First-principles data

crystal, symmetry, case, method, remark, result
Mg2SeCl2, No. 164, -, rev-vdW-DF2, -, "lowest zone-centre optic mode frequency (negative when imaginary) 93.89 cm^-1; lattice thermal conductivity at 300 K, averaged over x, y and z 4.228 W/(m K); in-plane (⊥ c) lattice thermal conductivity at 300 K 5.768 W/(m K); c-axis lattice thermal conductivity at 300 K 1.146 W/(m K); Tr(κL)/3 at 300 K with zero isotopic mass variance 4.306 W/(m K)"
CdAlSbTe, No. 160, -, DFT-PBEsol, -, enthalpy of formation -0.24 eV per atom
Ti3Se3S2Te, No. 1, -, r2SCAN+rVV10, -, V/N 22.3 A^3/atom
ScCo3B2, P6/mmm, "+3% uniaxial strain along [11-20], other dimensions held", hybrid DFT (HSE06), without LO-TO splitting, maximum zone-center phonon frequency (no LO-TO splitting) 636 cm^-1
TaW2, No. 227, -, DFT (LDA), -, DOS within ~0.2 eV of EF 0.969 states/eV per atom
Ga4BP5, I-4m2, -, DFT-PBEsol, -, polycrystalline shear wave velocity 3.864 km/s; Debye temperature ΘD from the average sound velocity 484.9 K
Ag2Al7, No. 162, -, PET-OMat-S (machine-learned potential), -, enthalpy of formation -0.01 eV per atom
Cs2AuI, R3m, -, hybrid DFT (HSE06), -, enthalpy of formation -0.99 eV per atom
CsCaAt3, P63/mmc, -, DD-r2SCANH, -, calculated VBM–CBM gap 4.76 eV
YPd4Ag, No. 216, -, hybrid DFT (HSE06), without LO-TO splitting, maximum zone-center phonon frequency (no LO-TO splitting) 293 cm^-1
Al3BN4, No. 215, under biaxial strain of -0.5% in the (110) plane, DFT (r2SCAN), without LO-TO splitting, maximum zone-center phonon frequency (no LO-TO splitting) 793 cm^-1
Sc2Y, No. 139, -, optB88-vdW, -, enthalpy of formation 0.06 eV per atom